First-principles data

Task: estimate the PBE0 result for a F–H defect pair (Fᵢ–Hᵢ) in alpha-quartz silicon(IV) oxide [No. 154].
Answer: transition level above valence band (+1/0) 0.50 eV and transition level above valence band (0/-2) 6.92 eV

Q: What does HSE06 give for the O vacancy in RbYO₂ (rubidium yttrium oxide) [No. 166] (remark: further charges may be stable)?
A: The transition level above valence band (+2/+1) is 2.68 eV, the transition level below conduction band (+2/+1) is 2.48 eV, the transition level above valence band (+1/0) is 4.16 eV and the transition level below conduction band (+1/0) is 1.01 eV.

Q: What does r²SCAN+U give for BaV₃O₈ (barium vanadium oxide) [No. 11]?
A: The nearest neighbours (V–O) is 1.63 Å and the nearest neighbours (Ba–O) is 2.65 Å.

Task: estimate the HSE06 result for a chemically disordered alloy of AlSbP (10.9% P) [No. 216].
Answer: theoretical band gap with spin-orbit coupling 1.52 eV, least direct gap at the points calculated 2.96 eV and theoretical gap bowing 1.32 eV